{"compound": "Ir3Rh3W2", "space_group": "P-6m2", "method": "r2SCAN meta-GGA", "electrons per atom (filled shells, W 5d)": 4.8, "band centre from the Fermi level (filled shells, W 5d) [eV]": -3.82, "electrons per atom (filled shells, Rh 4d)": 8.2, "band centre from the Fermi level (filled shells, Rh 4d) [eV]": -3.59, "electrons per atom (filled shells, Ir 5d)": 7.8, "band centre from the Fermi level (filled shells, Ir 5d) [eV]": -4.06}
{"compound": "1T-platinum(IV) sulfide", "space_group": "P-3m1", "method": "r²SCAN+rVV10", "theoretical least direct gap slope with log volume [eV]": 3.38, "hydrostatic bulk modulus [GPa]": 23.7}
{"compound": "C6H8Na2O11S2", "space_group": "P-1", "method": "r²SCAN+rVV10", "elastic constant (C44) [GPa]": 22.4, "elastic constant (C55) [GPa]": 6.9, "elastic constant (C66) [GPa]": 6.8, "elastic constant (C14) [GPa]": 1.7, "elastic constant (C15) [GPa]": -1.4, "elastic constant (C16) [GPa]": -0.8}
{"compound": "Au12Sr", "space_group": "I4/mmm", "method": "r2SCAN meta-GGA", "reflectance (450 nm) [%]": 45, "reflectance (550 nm) [%]": 61, "reflectance (633 nm) [%]": 72, "reflectance (650 nm) [%]": 74}
{"compound": "AcFeHfO5", "space_group": "C2/c", "method": "r²SCAN+U", "field gradient Vzz (Fe) [×10²¹ V/m²]": 3.45, "field gradient's asymmetry (Fe)": 0.40, "field gradient Vzz (Ac) [×10²¹ V/m²]": 61.0, "field gradient's asymmetry (Ac)": 0.16, "field gradient Vzz (Hf) [×10²¹ V/m²]": -27.7, "field gradient's asymmetry (Hf)": 0.36}
{"compound": "CrFe", "space_group": "P4/nmm", "method": "r2SCAN meta-GGA", "electrons per atom (filled shells, Cr 3d)": 5.1, "band centre from the Fermi level (filled shells, Cr 3d) [eV]": -2.04, "electrons per atom (filled shells, Fe 3d)": 6.7, "band centre from the Fermi level (filled shells, Fe 3d) [eV]": -2.58}
{"compound": "C16H8Cl2Cu2N4O2", "space_group": "P-1", "method": "r²SCAN+rVV10", "electrons per atom (filled shells, N 2p)": 2.9, "band centre from the valence band top (filled shells, N 2p) [eV]": -6.72, "electrons per atom (filled shells, H 1s)": 0.6, "band centre from the valence band top (filled shells, H 1s) [eV]": -7.17, "electrons per atom (filled shells, Cl 3p)": 5.6, "band centre from the valence band top (filled shells, Cl 3p) [eV]": -3.76}
{"compound": "AlAu2Ca2Mg3", "space_group": "Cm", "method": "r2SCAN meta-GGA", "elastic constant (C46) [GPa]": 3.9}